Simulation summary

When the Si-Si cleavage step of a-Si etching by aqueous OH⁻ (modeled at SiH₂-SiH₂ in the ring cluster SiH₂(SiH₂)₃) (explicit solvation by 3 extra waters, 1 molar etchant, direct channel, not via an adduct) is calculated with B3LYP-D4/C-PCM (remark: this method missed its lab check), the Gibbs free energy increase at 25 °C between the two points that define the ωB97M-V barrier is 59.1 kJ/mol. When the B-O bond-breaking step in the acid hydrolysis of borosilicate glass by aqueous H₃O⁺ (cluster model B(OH)₂-OSi(OH)₃) (1 further explicit water, etchant at 1 mol/L, associative path) is calculated with B3LYP-D4/C-PCM (remark: this method missed its lab check; with so few waters the separated reactants lie too high, so the etchant seems too reactive), the Gibbs free energy increase at 25 °C between the two points that define the ωB97M-V barrier is 73.1 kJ/mol. We ran B3LYP-D4/C-PCM on the aqueous cleavage of the Ge-H bond of GeH(GeH3)(OH)-H (a cluster model of germanium) by HF (3 further explicit waters, etchant at 1 mol/L, direct path with no adduct) (remark: this method missed its lab check; ωB97M-V's barriers for Ge and SiGe are far above those from measured etch rates) and found that its Gibbs free energy increase at 25 °C between the two points that define the ωB97M-V barrier is 122.5 kJ/mol. When the aqueous cleavage of the Si-Ge bond of Si(OSiH3)2(GeH3)-GeH3 (a cluster model of SiGe under its native oxide) by water (3 additional explicit water molecules, pure water, direct pathway without an adduct) is calculated with B3LYP-D4/C-PCM (remark: this method missed its lab check; ωB97M-V's barriers for Ge and SiGe are far above those from measured etch rates), the Gibbs free energy increase at 25 °C between the two points that define the ωB97M-V barrier is 86.6 kJ/mol. We ran B3LYP-D4/C-PCM on the aqueous oxidation of the Si-Si bond of Si(GeH3)2(OH)-SiH3 (a cluster model of SiGe) by peracetic acid (3 further explicit waters, etchant at 1 mol/L, multistep oxidation) (remark: this method missed its lab check) and found that its Gibbs free energy increase at 25 °C between the two points that define the ωB97M-V barrier is 84.3 kJ/mol. When the aqueous cleavage of the Si-Ge bond of Si(OH)3-GeH3 (a cluster model of SiGe) by OH⁻ (3 further explicit waters, etchant at 1 mol/L, associative path) is calculated with B3LYP-D4/C-PCM (remark: this method missed its lab check; ωB97M-V's barriers for Ge and SiGe are far above those from measured etch rates), the Gibbs free energy increase at 25 °C between the two points that define the ωB97M-V barrier is 68.6 kJ/mol. When Si-H scission by H2O (aq., Si(GeH₃)(OH)₂-H cluster for SiGe) (associative mechanism, in pure water, 3 extra water molecules treated explicitly) is calculated with B3LYP-D4/C-PCM (remark: this method missed its lab check), the Gibbs free energy increase at 25 °C between the two points that define the ωB97M-V barrier is 103.7 kJ/mol. We ran B3LYP-D4/C-PCM on the aqueous cleavage of the B-O bond of B(OH)2-OB(OH)2 (a cluster model of B2O3) by HF2⁻ (3 further explicit waters, etchant at 1 mol/L, associative path) (remark: this method missed its lab check) and found that its Gibbs free energy increase at 25 °C between the two points that define the ωB97M-V barrier is 46.4 kJ/mol. We ran B3LYP-D4/C-PCM on the aqueous cleavage of the Si-Si bond of Si(OH)F2-SiH3 (a cluster model of silicon) by OH⁻ (3 further explicit waters, etchant at 1 mol/L, associative path) (remark: this method missed its lab check) and found that its Gibbs free energy increase at 25 °C between the two points that define the ωB97M-V barrier is 57.4 kJ/mol. When Si–H bond cleavage in the silicon cluster model SiH(SiH₃)₂-H by OH⁻ in aqueous solution (1 M etchant, 3 more waters treated explicitly, associative channel) is calculated with B3LYP-D4/C-PCM (remark: this method missed its lab check), the Gibbs free energy increase at 25 °C between the two points that define the ωB97M-V barrier is 90.2 kJ/mol. We ran B3LYP-D4/C-PCM on the Si-N cleavage reaction in the SiN_x wet etch by aqueous HCl (model cluster Si(OH)₃-N(SiH₃)₂) (3 additional explicit water molecules, 1 M preassociated etchant, direct pathway without adduct formation) (remark: this method missed its lab check; ωB97M-V's Si-N barriers are far below those from measured etch rates) and found that its Gibbs free energy increase at 25 °C between the two points that define the ωB97M-V barrier is 70.7 kJ/mol. We ran B3LYP-D4/C-PCM on the aqueous cleavage of the Si-O bond of SiF2-O in the ring SiF2O(SiH2O)3 (a cluster model of SiO2) by OH⁻ (3 further explicit waters, etchant at 1 mol/L, associative path) (remark: this method missed its lab check) and found that its Gibbs free energy increase at 25 °C between the two points that define the ωB97M-V barrier is 53.4 kJ/mol. We ran B3LYP-D4/C-PCM on the aqueous cleavage of the Ge-S bond of Ge(OH)3-SGeH3 (a cluster model of sulfur-passivated germanium) by HF with H3O⁺ (3 extra explicit H2O, [preassociated etchant] = 1 M, associative mechanism) (remark: this method missed its lab check) and found that its Gibbs free energy increase at 25 °C between the two points that define the ωB97M-V barrier is 68.2 kJ/mol. When the aqueous cleavage of the Si-O bond of Si(OSiH3)(OH)2-OSiH3 (a cluster model of SiO2) by H2SO4 (3 further explicit waters, etchant at 1 mol/L, its parts already together, associative path) is calculated with B3LYP-D4/C-PCM (remark: this method missed its lab check), the Gibbs free energy increase at 25 °C between the two points that define the ωB97M-V barrier is 68.4 kJ/mol. We ran B3LYP-D4/C-PCM on the aqueous cleavage of the Si-O bond of Si(CH=CH2)(OH)2-OSiH3 (a cluster model of a low-k film or a silane's monolayer) by HF2⁻ (3 further explicit waters, etchant at 1 mol/L, associative path) (remark: this method missed its lab check) and found that its Gibbs free energy increase at 25 °C between the two points that define the ωB97M-V barrier is 63.9 kJ/mol. We ran B3LYP-D4/C-PCM on the aqueous cleavage of the Si-O bond of Si(OSiH3)2(CH3)-OSiH3 (a cluster model of a low-k organosilicate) by water (3 further explicit waters, in pure water, associative path) (remark: this method missed its lab check) and found that its Gibbs free energy increase at 25 °C between the two points that define the ωB97M-V barrier is 125.3 kJ/mol. We ran B3LYP-D4/C-PCM on the Ge(OH)₃-GeH₃ + F⁻ reaction in water (Ge-Ge cleavage, Ge cluster model) (1 M etchant, 3 more waters treated explicitly, associative channel) (remark: this method missed its lab check; ωB97M-V's barriers for Ge and SiGe are far above those from measured etch rates) and found that its Gibbs free energy increase at 25 °C between the two points that define the ωB97M-V barrier is 144.1 kJ/mol. We ran B3LYP-D4/C-PCM on the aqueous cleavage of the Si-H bond of Si(SiH3)(PH2)(OH)-H (a cluster model of silicon with phosphorus) by OH⁻ (1 M etchant, 3 more waters treated explicitly, associative channel) (remark: this method missed its lab check) and found that its Gibbs free energy increase at 25 °C between the two points that define the ωB97M-V barrier is 77.8 kJ/mol. We ran B3LYP-D4/C-PCM on the cleavage of the Ti–O bond by NH₃ in water for the Ti(OH)₃-OTi(OH)₃ cluster model of TiO₂ (explicit solvation by 3 further H2O, 1 mol dm⁻³ etchant, mechanism in which the metal first coordinates the new ligand) (remark: this method missed its lab check; the metal has fewer neighbors than in many solids, so may react far more easily than its film; the metal may hold too few waters; ωB97M-V's barriers on metals are below measured ones; forms with a further bridge, which can be much lower, were left out) and found that its Gibbs free energy increase at 25 °C between the two points that define the ωB97M-V barrier is 72.1 kJ/mol. When the cleavage of the Si–O bond by HF in water for the SiF₃-OSi(OH)F₂ cluster model of SiO₂ (1 M etchant, 3 more waters treated explicitly, associative channel) is calculated with B3LYP-D4/C-PCM (remark: this method missed its lab check), the Gibbs free energy increase at 25 °C between the two points that define the ωB97M-V barrier is 12.5 kJ/mol. We ran B3LYP-D4/C-PCM on the cleavage of the In–N bond by HBr in water for the InCl₂(H₂O)-NH₂ cluster model of InN (3 more waters included explicitly, 1 mol dm⁻³ etchant with its components already associated, metal first takes up the new ligand) (remark: this method missed its lab check; the metal has fewer neighbors than in many solids, so may react far more easily than its film; the metal may hold too few waters; ωB97M-V's barriers on metals are below measured ones) and found that its Gibbs free energy increase at 25 °C between the two points that define the ωB97M-V barrier is 52.6 kJ/mol. When aqueous-phase Al–O bond scission by HF + H₃O⁺ in the Al₂O₃ model cluster Al(OH)F(H₂O)-OAl(OH)₂(H₂O) (3 more waters included explicitly, 1 mol dm⁻³ etchant with its components already associated, metal first takes up the new ligand) is calculated with B3LYP-D4/C-PCM (remark: this method missed its lab check; the metal has fewer neighbors than in many solids, so may react far more easily than its film; the metal may hold too few waters; ωB97M-V's barriers on metals are below measured ones; forms with a further bridge, which can be much lower, were left out), the Gibbs free energy increase at 25 °C between the two points that define the ωB97M-V barrier is 45.0 kJ/mol. When the aqueous cleavage of the As-O bond of As(OH)2-OAs(OH)2 (a cluster model of the native oxide of a III-V compound of As) by HF2⁻ (explicit solvation by 3 extra waters, 1 molar etchant, direct channel, not via an adduct) is calculated with B3LYP-D4/C-PCM (remark: this method missed its lab check), the Gibbs free energy increase at 25 °C between the two points that define the ωB97M-V barrier is 51.5 kJ/mol. When the Si-N bond-breaking reaction in wet etching of silicon nitride by aqueous HF plus H₃O⁺ (cluster model Si(NH₂)₂(OH)-NHSiH₃) (3 extra explicit H2O, [preassociated etchant] = 1 M, associative mechanism) is calculated with B3LYP-D4/C-PCM (remark: this method missed its lab check; probably overstates the barrier, as another protonated group would leave first; ωB97M-V's Si-N barriers are far below those from measured etch rates), the Gibbs free energy increase at 25 °C between the two points that define the ωB97M-V barrier is 38.5 kJ/mol. When Ge–H cleavage of GeH(GeH₃)(OH)-H by OH⁻ (germanium cluster model, aqueous) (1 M etchant, 3 more waters treated explicitly, associative channel) is calculated with B3LYP-D4/C-PCM (remark: this method missed its lab check; ωB97M-V's barriers for Ge and SiGe are far above those from measured etch rates), the Gibbs free energy increase at 25 °C between the two points that define the ωB97M-V barrier is 127.8 kJ/mol. We ran B3LYP-D4/C-PCM on Si–Si bond cleavage in the silicon cluster model Si(SiH₃)(OH)₂-SiH₃ by HF and acetic acid in aqueous solution (3 extra explicit H2O, [preassociated etchant] = 1 M, associative mechanism) (remark: this method missed its lab check) and found that its Gibbs free energy increase at 25 °C between the two points that define the ωB97M-V barrier is 85.2 kJ/mol. When the aqueous cleavage of the Si-O bond of Si(CH2NH2)(OH)2-OSiH3 (a cluster model of a low-k film or a silane's monolayer) by HF (1 M etchant, 3 more waters treated explicitly, associative channel) is calculated with B3LYP-D4/C-PCM (remark: this method missed its lab check), the Gibbs free energy increase at 25 °C between the two points that define the ωB97M-V barrier is 68.4 kJ/mol. We ran B3LYP-D4/C-PCM on Si–Si bond cleavage in the silicon cluster model Si(SiH₃)F₂-SiH₃ by HF and H₃O⁺ in aqueous solution (3 extra explicit H2O, [preassociated etchant] = 1 M, associative mechanism) (remark: this method missed its lab check) and found that its Gibbs free energy increase at 25 °C between the two points that define the ωB97M-V barrier is 132.3 kJ/mol. When Ge-H cleavage in GeH(GeH₃)F-H by F⁻ (Ge cluster model, aqueous) (1 M etchant, 3 more waters treated explicitly, associative channel) is calculated with B3LYP-D4/C-PCM (remark: this method missed its lab check; a lower path may exist; ωB97M-V's barriers for Ge and SiGe are far above those from measured etch rates), the Gibbs free energy increase at 25 °C between the two points that define the ωB97M-V barrier is 165.0 kJ/mol. When the oxidation of the Ge–H bond in the SiGe cluster model Ge(SiH₃)₂(OH)–H by H₂O₂ in aqueous solution (oxidation in a single elementary step, 1 molar etchant, 3 more waters included explicitly) is calculated with B3LYP-D4/C-PCM (remark: this method missed its lab check; B3LYP-D4 and ωB97M-V disagree, so the saddle may be misplaced; ωB97M-V's barriers for Ge and SiGe are far above those from measured etch rates), the Gibbs free energy increase at 25 °C between the two points that define the ωB97M-V barrier is 109.2 kJ/mol. We ran B3LYP-D4/C-PCM on the splitting of the germanium–oxygen bond in Ge(OH)₃-OH by the joint action of HF and the H₃O⁺ cation in water (3 extra explicit H2O, [preassociated etchant] = 1 M, associative mechanism) (remark: this method missed its lab check) and found that its Gibbs free energy increase at 25 °C between the two points that define the ωB97M-V barrier is 32.9 kJ/mol. When the aqueous oxidation of the Si-As bond of Si(OH)3-AsH2 (a cluster model of arsenic-doped silicon) by peracetic acid (3 additional explicit water molecules, 1 M etchant, stepwise oxidation) is calculated with B3LYP-D4/C-PCM (remark: this method missed its lab check; B3LYP-D4 and ωB97M-V disagree, so the saddle may be misplaced), the Gibbs free energy increase at 25 °C between the two points that define the ωB97M-V barrier is 48.7 kJ/mol.